Calculated properties

Formula; Symmetry; System; Method; Remark; Result
Co5Ni3Si4; Pm, #6; As_Si center (site 4 of 4), 1 out of 8; GGA-PBEsol; -; density of states within about 0.4 eV of the Fermi energy 0.810 states/eV per atom
SSb4Se4Te; C2/m, #12; -; HSE06+D3(BJ); doubtful: it includes the strain energy of another functional's geometry; energy of mixing ΔE_mix (reference states: Sb2Se2Te and Sb2Se2S, both in space group R-3m) 22.34 meV per atom
B2NP; P-4m2, #115; -; PBEsol+D3(BJ); -; CBM effective mass 0.32 m_0
Co7Ge6Ti4; Im-3m, #229; -; HSE12s; -; density of states within about 0.4 eV of the Fermi energy 0.767 states/eV per atom
CoLaP2Pd; P4/nmm, #129; (110) slab, 4.1 Å thick layer; r²SCAN; -; density of states within about 0.2 eV of the Fermi energy 0.457 states/eV per atom
PdPt11Te6; P1; close pair; HSE; doubtful: it includes the strain energy of another functional's geometry; defect–defect interaction energy (negative if attractive) 0.202 eV
RuIrO4; I41md; -; GGA-PBEsol; -; "density of states within about 0.4 eV of the Fermi energy 0.485 states/eV per atom; modulus of rigidity (Hill average) 103.6 GPa; Hill-averaged Young's modulus 277.9 GPa; highest zone-center phonon frequency of the computed cell 740.6 1/cm; energy of mixing ΔE_mix (reference states: RuO2 and IrO2, both in space group P42/mnm) -13.07 meV per atom; polycrystalline Poisson's ratio ν (Hill average) 0.342"
TaVMoRu; P4mm; -; rev-vdW-DF2; -; density of states within about 0.4 eV of the Fermi energy 0.620 states/eV per atom
AlB2CoMn; Amm2, #38; -; GGA-PBEsol; -; bulk modulus B 233 GPa
Ba3NiO4; R-3c, #167; La_Ba center, 1 out of 12; MN15; doubtful; calculated largest eigenvalue gap in the neighborhood of the Fermi level 3.584 eV
V3Cu2; I4/mmm; -; BLYP; -; density of states within about 0.2 eV of the Fermi energy 0.754 states/eV per atom
cubic Laves phase Cr2Nb; -; Ga_Cr center, 1 out of 16; r2SCAN+rVV10; doubtful: it includes the strain energy of another functional's geometry; ΔE_sub -1.11 eV
RhTa; -; (001) thin film, ~11 Å slab cut parallel to {0001} of the hexagonal parent structure, with Ir occupying the outermost Rh sites; HSE; -; electron work function 4.56 eV
CaAu8Al4; C2/m; neutral Al interstitial, 26-atom cell; r²SCAN; -; density of states within about 0.4 eV of the Fermi energy 0.285 states/eV per atom
Al4As5GaIn3Sb3; Pm, #6; -; HSE; -; volume per atom 27.2 Å³/atom
Co3Ni3RuZn; Fmm2, #42; -; r²SCAN; -; "density of states within about 0.4 eV of the Fermi energy 0.885 states/eV per atom; degree of spin polarisation around E_F -27.39 %; maximum site-projected spin moment 1.904 Bohr magnetons"